Calculated properties

* c-indium oxide, Zn_In-Zn_In pair, defect charge 0, In site with CN = 6, host d(In–O) = 2.13–2.23 Å: r2SCAN Bader charge of one In atom 4.6 Å from the defect center 1.94 e, Bader charge of one In atom 5.2 Å from the defect center 1.89 e, Bader charge of one O atom 5.8 Å from the defect center -1.28 e, Bader charge of one O atom 6.0 Å from the defect center -1.28 e
* beta-Ga2O3 (space group C2/m), In on Ga's site next to interstitial Li, charge +1, on the Ga site with 6 O at 1.94 to 2.07 Å, atom: In with 6 O at 2.07 to 2.21 Å, part of the defect: r2SCAN In Bader charge q (ground state) 1.98 e